Crystal, Space group, System, Theory, Remark, Highest Γ-point phonon frequency [cm-1]
rhombohedral O2PbV, R-3m, -, DFT-r2SCAN, without LO-TO splitting, 508
rhombohedral ordered LiMg0.5Zn0.5H3, R3, 6 GPa, N12, without LO-TO splitting, 1564
tetragonal ordered Mg0.2Zn0.8S0.2Se0.8, I-4m2, "ε_[001] = -2%, uniaxial", DFT-r2SCAN, without LO-TO splitting, 346
PtNi3, R-3m, +3% shear strain between [1-100] and [0001], MEAM (force field), without LO-TO splitting, 285